Computed values

With HSE06, we obtain for TiSi$_2$O$_6$ [No. 5] (remark: doubtful: it includes the strain energy of another functional's geometry) an E$_f$ of -3.03 eV per atom.

With r2SCAN, we obtain for La$_2$PtZnN [No. 123] a density of states N(E) averaged over approximately E$_F$ ± 0.2 eV of 0.471 states/eV per atom.